First-principles data

According to HSEsol, orthorhombic Au1 Be1 Rb1 S2 (Fmmm, orthorhombic) has a volume per atom of 23.3 Å³ per atom.